Calculated properties

According to RPBE on r²SCAN geometries, Au on Nb's site in Nb4N3 (I4/mmm) (the lowest of the inequivalent sites) (remark: not checked against measurements) has a defect formation energy of dissolved Au, chemical potentials fixed by bulk Au and bulk Nb of 3.47 eV. At the PBEsol on rescaled r²SCAN geometries level, the Cl–vacancy complex in Hf (P6$_3$/mmc, hexagonal) (vacancy creation plus Cl insertion from a Cl$_2$ gas reservoir, Cl–Hf coordination number 5) (remark: not checked against measurements) shows an energy of solution ΔE$_{sol}$ (ZPE not included) of 0.55 eV and a heat of solution with the ZPE correction calculated in r2SCAN of 0.59 eV. At the RPBE on r²SCAN geometries level, interstitial Ge in Nb2N (P-31m) (remark: not checked against measurements; a lower, disordered structure isn't counted; it pushes an atom of N off its site) shows a solution energy of Ge relative to bulk Ge of 4.15 eV. According to RPBE on r²SCAN geometries, Ru incorporated on the Al sublattice ($\mathrm{Ru_{Al}}$) in NbAl$_3$ (I4/mmm, tetragonal) (most stable of the symmetry-inequivalent sites) (remark: not checked against measurements) has a defect formation energy of dissolved Ru, chemical potentials fixed by bulk Ru and bulk Al of 1.07 eV. At the RPBE on r²SCAN geometries level, Na incorporated on the Al sublattice ($\mathrm{Na_{Al}}$) in Ta$_2$AlC (P6$_3$/mmc, hexagonal) (remark: not checked against measurements) shows a defect formation energy of dissolved Na, chemical potentials fixed by bulk Na and bulk Al of 2.79 eV. According to PBEsol on r²SCAN geometries, interstitial Cr in Nb (Im-3m) (remark: not checked against measurements) has a solution energy of Cr relative to bulk Cr of 3.18 eV. At the RPBE on rescaled r²SCAN geometries level, interstitial P in W (Pm-3n) (most stable site, P next to 5 W, P taken from PH3 with release of H2) (remark: not checked against measurements) shows an energy of solution ΔE$_{sol}$ (ZPE not included) of 3.84 eV and a heat of solution with the ZPE correction calculated in r2SCAN of 3.70 eV. At the optB86b-vdW on r²SCAN geometries level, Rh incorporated on the Al sublattice ($\mathrm{Rh_{Al}}$) in PtAl$_2$ (Fm-3m, cubic) (element-rich limits at μ$_i$ = μ$_i$(pure element) or where a vacancy formation energy reaches zero, other compounds neglected) (remark: not checked against measurements) shows a dissolution energy of Rh from bulk Rh (Pt-rich) of 0.03 eV and a dissolution energy of Rh from bulk Rh (Al-rich) of 1.35 eV. According to DD-PBE0 on r²SCAN geometries, the Ti interstitial defect in hydrogenated amorphous silicon nitride with excess Si (SiN:H, 13 at.% H) (defect charge +1, E$_F$ at mid-gap, mean over cells (lowest-energy site in each)) (remark: not checked against measurements; the glass is a bond-switching model) has a solution energy relative to an isolated Ti atom of -3.80 eV. At the PBEsol on r²SCAN geometries level, an excess W atom in non-crystalline LaAlO$_3$ (defect charge +2, E$_F$ at mid-gap, mean over cells (lowest-energy site in each)) (remark: not checked against measurements; a learned potential made the glass) shows a solution energy referenced to bulk W of 2.89 eV and a solution energy relative to an isolated W atom of -6.25 eV. At the DD-PBE0 on r²SCAN geometries level, ordinary-density a-SiO$_2$ from a bond-switching model, with one extra Ag atom (defect charge +1, E$_F$ at mid-gap, mean over cells (lowest-energy site in each)) (remark: not checked against measurements; the glass is a bond-switching model) shows a solution energy relative to an isolated Ag atom of -1.59 eV. According to r²SCAN+rVV10, one He atom in LaAlO$_3$ glass (lowest-energy site in one cell, centered 2.49 Å from the nearest atom of the pristine glass, shortest contact He–O 2.57 Å) (remark: not checked against measurements; a learned potential made the glass; a lower site may be missing) has a dissolution energy (referenced to the free gas, negative if favorable) of 0.20 eV and a zero-point correction to the dissolution energy of 0.05 eV.